r2SCAN+SOC predicts that L10 AuCu in P4/mmm (uniaxial strain ∥ [100]: -1%) has a density of states within about 0.2 eV of the Fermi energy of 0.263 states/eV per atom, an average vF of 9.926 10⁵ m/s, an elastic strain energy of 0.642 meV atom⁻¹ and an axial stress under uniaxial loading (tensile positive) of -1.614 GPa. vdW-DF-cx predicts that In₂Te in Cmcm (biaxial ε∥ = +2%, (100) plane) has a density of states within about 0.2 eV of the Fermi energy of 0.407 states/eV per atom, an elastic strain energy of 3.977 meV atom⁻¹ and a ⟨σ∥⟩ (tension positive) of 0.957 GPa. r2SCAN+D3(BJ)-ATM+SOC gives Ta4GaInC2 in P-6m2 a density of states within about 0.2 eV of the Fermi energy of 0.402 states/eV per atom. DFT-HSE06 predicts that Pt₇Sn in Fm3̄m has a density of states within about 0.2 eV of the Fermi energy of 0.878 states/eV per atom. DFT-PBEsol predicts that YRhAuIn in Pmmm has a density of states within about 0.2 eV of the Fermi energy of 0.470 states/eV per atom, an average vF of 6.164 10⁵ m/s, a Hill shear modulus of 32.74 GPa, an E_VRH of 90.07 GPa, a direction-averaged ωp of 5.524 eV and a ρ × λ (directional average) of 11.94 10⁻¹⁶ Ω m². DFT-PBEsol gives CuSn₄ in Ccce (uniaxial strain ∥ [010]: -1%) a density of states within about 0.2 eV of the Fermi energy of 0.437 states/eV per atom and an axial stress under uniaxial loading (tensile positive) of -0.743 GPa. v2-sregTM predicts that Ba₂RuBO₆ in Fm3̄m (remark: not the ground state) has a density of states within about 0.2 eV of the Fermi energy of 0.162 states/eV per atom, a spin polarization near EF of 61.58 % and a maximum local spin moment of 1.693 μ_B. DFT-HSE06 predicts that NbRuMo₂ in Imm2 has a density of states within about 0.2 eV of the Fermi energy of 0.661 states/eV per atom and an average vF of 5.223 10⁵ m/s. DFT-HSE06 predicts that Zr₂Mg in I4/mmm has a density of states within about 0.2 eV of the Fermi energy of 0.492 states/eV per atom and an average vF of 3.689 10⁵ m/s. r2SCAN-L gives Zn₃PdAg in C2/c (P = 7.5 GPa) a density of states within about 0.2 eV of the Fermi energy of 0.279 states/eV per atom. DFT-PBEsol predicts that LaHfAs in P4/nmm has a density of states within about 0.2 eV of the Fermi energy of 0.687 states/eV per atom, a Hill shear modulus of 33.98 GPa, an E_VRH of 90.12 GPa, an elastic stiffness c11 of 126.3 GPa, an elastic stiffness c12 of 85.32 GPa and an elastic stiffness c13 of 54.07 GPa. HISS predicts that Au2In3Ag in R3m has a density of states within about 0.2 eV of the Fermi energy of 0.270 states/eV per atom.